Calculated properties

We ran r2SCAN on an Al dopant on a Si site (Al$_\text{Si}$) (9-fold site) in rhombohedral Rh$_3$ScSi$_7$ [R-3c] (1-in-28 replacement) and found that its lattice parameter a is 7.538 angstrom, its length of lattice vector c is 19.64 angstrom, its average bond length at the dopant site (9 nearest neighbors) is 2.611 angstrom and its atomic volume change ΔΩ/Ω$_0$ is 0.329 %.
We ran HSE06 on monoclinic Mg$_3$SSe$_2$ [Cc] and found that its lattice parameter a is 7.159 angstrom, its unit-cell parameter b is 12.41 angstrom, its length of lattice vector c is 7.155 angstrom, its ρ is 2.913 g/cc, its ⟨d$_{NN}$⟩ is 2.494 angstrom and its angle β between the conventional lattice vectors a and c is 109.4 degrees.